DFT results

compound  case  functional  remark  quadrupole coupling C_Q of ¹⁷O [MHz]
InGaZnO4 in a low-density amorphous state at 5.24 g/cm³  O atom (bonded to 1 Ga and 3 Zn; 3.57 Å from the defect) at an O vacancy (charge +2; the missing O was bonded to 2 In and 2 Zn; nearest metals Zn at 2.3 Å, In at 2.5 Å, Zn at 3.1 Å, Ga at 3.3 Å and In at 3.3 Å)  LAK on r2SCAN geometries  such values missed their lab check; a learned potential made the glass  -3.22